DFT results

| Formula | System | Theory | Remark | Mean O K-edge absorption onset over 64 sites (cross-section threshold 0.25 Mb, 1 eV broadening, calibrated to the measured ZnO peak) [eV] | Minimum O K-edge absorption onset over 64 sites (cross-section threshold 0.25 Mb, 1 eV broadening, calibrated to the measured ZnO peak) [eV] | Photon energy at which the O K-edge absorption cross-section rises to 0.25 Mb (highest of 64 sites, 1 eV broadening, calibrated on the experimental ZnO peak) [eV] | Standard deviation (1σ) of the O K-edge absorption onset over 64 sites [eV] | Photon energy at which the O K-edge cross-section first reaches 0.25 Mb, averaged over the 5 sites bonded to 2 Ga and 1 Zn (1 eV broadening, calibrated to the measured ZnO peak) [eV] | O K-edge XAS leading-edge position at a cross section of 0.25 Mb, averaged across the 6 absorbing atoms each bonded to 2 In, 1 Ga and 1 Zn, with 1 eV broadening and energies calibrated to the measured ZnO peak [eV] |
|---|---|---|---|---|---|---|---|---|---|
| InGaZnO4 with an amorphous structure | random O atom, without defects | r²SCAN with a full core hole | such values missed their lab check; a learned potential made the glass | 532.16 | 531.16 | 533.13 | 0.45 | 532.73 | 532.05 |